Calculated properties

- aluminum selenide (AlSe) [C2/m]: RPA@r²SCAN formation energy per atom -0.88 eV atom⁻¹
- Ba2HgS2Br2 [C2/m]: mBEEF (remark: doubtful) hole effective mass (harmonic mean over directions) 1.827 mₑ
- Pt₂HfSe₅Te [P3m1], -1.6% biaxial strain in the (0001) plane: HISS computed direct band gap 1.564 eV
- dysprosium ruthenium phosphide (DyRu₂P₂) [I4/mmm]: SevenNet-0 (machine-learned potential) cell volume per atom 15.8 Å³/atom
- AlSb [P42/mnm], -1% uniaxial strain along [110]: PET-MAD-S 1.6+D3(BJ) (machine-learned potential) direction-averaged lattice contribution to the thermal conductivity at 300 K 15.60 W/m-K, κL perpendicular to c at 300 K 13.32 W/m-K, lattice thermal conductivity in the c direction at 300 K 20.17 W/m-K, κl,avg (300 K, no isotope scattering) 15.84 W/m-K; vs experiment: AlSb (F-43m): thermal conductivity 60 W/(m K) (298 K, undoped); unstrained AlSb (zincblende, F-43m): thermal conductivity 0.56 W/(cm K) (300 K)
- strontium gold oxide (SrAuO₂) [R3̄m]: HSE03 (remark: doubtful: the cell isn't fully relaxed) average DOS within approximately ±0.4 eV of the Fermi level 0.935 states/eV per atom
- Al3P2As [C222]: LDA+SOC hole effective mass (harmonic mean over directions) 0.297 mₑ
- Sr₂SCl₂ [R3̄m]: rev-vdW-DF2 bulk modulus B 21 GPa
- AlB₂P₃ [P3m1]: hybrid DFT (HSE06) computed band gap 0.94 eV
- TiHf₄S₆Se₄ [P3m1], +1% uniaxial strain along [1-100]: rVV10 cell volume per atom 23.5 Å³/atom
- intermetallic MgAuZn₂ [I4/mmm]: DFT (LDA) cell volume per atom 14.9 Å³/atom
- PSCl [P3m1]: rVV10 cell volume per atom 21.0 Å³/atom
- rubidium magnesium thallium fluoride (RbMgTlF₄) [I4mm], +2.4% biaxial strain in the (001) plane, other dimensions held: HSE06+BSE Eb^exc of the direct-exciton ground state 1.068 eV, E_opt (first bright exciton) 4.470 eV, BSE refractive index at 589 nm 1.782
- ordered AlP₀.₆As₀.₄ [R3m], +1.2% biaxial strain in the (0001) plane: hybrid DFT (HSE06) computed band gap 2.14 eV
- MgHg2TeSSe [P21]: DFT (r2SCAN) lowest zone-centre optic mode frequency (negative when imaginary) 22.06 1/cm
- intermetallic LaNi [R3̄m]: DFT (PBEsol) (remark: without LO-TO splitting) highest phonon wavenumber at q = 0 (without LO–TO splitting) 255 1/cm
- In2S [Cmcm]: BEEF-vdW formation energy per atom -0.36 eV atom⁻¹
- strontium ruthenium oxide (SrRu₂O₆) [P3̄1m], +1.6% biaxial strain in the (10-10) plane, other dimensions held: DFT (PBEsol) lowest zone-centre optic mode frequency (negative when imaginary) 102.8 1/cm
- Pt₅S₃Se₅Te₂ [P3m1], at 8 GPa: HSE06+D3(BJ) average DOS within approximately ±0.4 eV of the Fermi level 0.223 states/eV per atom
- Ca2Y2AgAuTe6 [Amm2], -2% biaxial strain in the (001) plane: DFT (r2SCAN) (remark: without LO-TO splitting) highest phonon wavenumber at q = 0 (without LO–TO splitting) 181 1/cm
- In₃NaP₂Te₂ [P4̄m2], -2% biaxial strain in the (001) plane: r²SCAN+rVV10 cell volume per atom 30.3 Å³/atom
- Ba6PtAg [Amm2]: DFT (LDA) (remark: doubtful: it relaxed to a cell whose proportions differ from the given one's by over 8%) formation energy per atom -0.28 eV atom⁻¹
- CaF2 [Fm-3m], +1.12% shear strain between [001] and [110]: DFT (r2SCAN) mean nearest-neighbor separation 2.346 Å, minimum first-shell distance around F 2.346 Å, maximum first-shell bond length around fluorine 2.364 Å
- niobium platinum silicide (NbPtSi) [P6₃mc]: optB88-vdW average DOS within approximately ±0.2 eV of the Fermi level 0.738 states/eV per atom